Simulation summary

interstitial H in amorphous InGaZnO4, charge +1, as a hydroxyl whose O is bonded to Ga at 1.88 Å, Zn at 2.10 Å, Zn at 2.23 Å, with the next O 2.3 Å from H
functional: r²SCAN
remark: a learned potential made the glass; this method's wavenumbers just missed their lab check
harmonic ν(O-H): 3614 1/cm
O–H bond distance: 0.973 Å
net atomic charge of H from Bader analysis: 0.60 e